Simulation summary

OCH<sub>3</sub>-terminated α-cristobalite SiO<sub>2</sub>(101) (4.9 OCH<sub>3</sub>/nm²), reaction SiMe3(NMe2) → SiMe3* + NMe2* (opening one of the surface's Si-O bonds; SiMe3(NMe2) = (dimethylamino)trimethylsilane), in-plane cell area 1.63 nm², pressure of the gas 10 Pa by transition-state theory on HSE06-D3(BJ)//r²SCAN+rVV10 (remark: r2SCAN+rVV10 missed its lab check on sticking probabilities; a lower path may exist; a lower, reacted state exists; the product can fall back, so it assumes a further step that takes 1 s; with estimated vibrations) → log10 of net reaction events per site per second at 150 °C, disregarding competing reactions -43.3, log10 of net reaction events per site per second at 250 °C, disregarding competing reactions -38.4, log10 of net reaction events per site per second at 350 °C, disregarding competing reactions -35.1, log10 of net reaction events per site per second at 450 °C, disregarding competing reactions -32.7